Simulation summary

crystal, space group, theory, lowest optical phonon at the zone centre (negative if imaginary) [cm⁻¹]
Co3PtPd2, C2/m, MACE-MPA-0 (machine-learned potential), 74.75
CuAl5, Pmmm, MACE-MPA-0 (machine-learned potential), 83.94
Rb2AuCl, R-3m, PET-MAD-S 1.6 (machine-learned potential), 54.30
WAgCu, I4mm, EAM (force field), 98.20
In2Al3P5, R3m, PET-OMAD-S (machine-learned potential), 43.25
Sc4GeO8, C2/m, SevenNet-l3i5+D3(BJ) (machine-learned potential), 94.70
AgCu5, Amm2, EAM (force field), 73.05
LaNiSnSi, Cmcm, MACE-MPA-0 (machine-learned potential), 33.51
Ca2Mg3Ir, P63/mmc, GGA-PBEsol, 40.34
Pd13Ni2, P-1, MACE-MPA-0 (machine-learned potential), 68.31
Sr2Au, Pnnm, GGA-PBEsol, 39.18
YSc4Pd5, P4/mmm, GGA-PBEsol, 44.64